| Formula | Case | Functional | Remark | Result |
|---|---|---|---|---|
| interstitial C near the interface of SiO2 on 4H-SiC(11-20) | 0.9 Å into the amorphous SiO2 from interface 1, bonded to 1 C + 1 O at charge +2, bonded to 1 O at charge -2, Fermi level at the VBM of 4H-SiC, against graphite | r²SCAN | one site in one model; includes a wider rearrangement of the stack; the defect moves or rebonds away from this site; not converged with the cell's size; its depth differs with its charge; not checked against measurements | formation energy (q = -1) 4.25 eV; formation energy (q = -2) 6.48 eV |
| Ti(CH3)CpCl2 adsorbed on Al-terminated Al3Ti(110) | - | RPBE//rev-vdW-DF2 | the same calculation in rev-vdW-DF2 missed its lab check | formation energy relative to Ti(s), CH4(g), HCl(g) and H2(g) 4.49 eV |
| a-Ga2O3 + 1 H2O (incorporated molecularly or as 2 OH) | at a site beside a void where it rests at charge 0 as two hydroxyls, with O bonded to Ga at 1.90 Å, Ga at 1.92 Å, and O bonded to Ga at 1.87 Å, Ga at 2.25 Å, Fermi level at the conduction band minimum, against water vapour | HISS | a learned potential made the glass; not checked against measurements, and a related check on crystals missed; without dispersion; one site in one model | defect formation energy, q = 0 -1.13 eV |
| CCHCHCHCHC adsorbed on Ru(0001) | - | optB88-vdW//rev-vdW-DF2 | the same calculation in rev-vdW-DF2 missed its lab check | ΔEf [CH4(g)/H2(g) reference] 5.12 eV |
| SiH2F adsorbed on C54-TiSi2(111) with Si termination | - | optB88-vdW//rev-vdW-DF2 | the same calculation in rev-vdW-DF2 missed its lab check | formation energy (gas-phase references: HF, SiH4, H2) -1.54 eV |
| CH2C(O)CHC(O)CHO adsorbed on Cu(111) | - | rev-vdW-DF2 | this method missed its lab check; some starts fell apart, so it may be short-lived | formation energy (gas-phase references: CH4, H2O, H2) 7.50 eV |
| NH2NH adsorbed on Mo(111) | - | RPBE//rev-vdW-DF2 | the same calculation in rev-vdW-DF2 missed its lab check | ΔEf [NH3(g)/H2(g) reference] 0.72 eV |
| nitrogen substituting for oxygen in amorphous indium gallium zinc oxide (In:Ga:Zn = 2:1:3) | for EF at the conduction band minimum and ½N2 and ½O2 reservoirs, at the oxygen site formerly bound to zinc at 1.85 and 2.10 Å and indium at 2.15 Å | HSE | a learned potential made the glass; not checked against measurements, and a related check on crystals missed; a single hole may be bound too weakly; one site in one model | defect formation energy, q = 0 4.60 eV |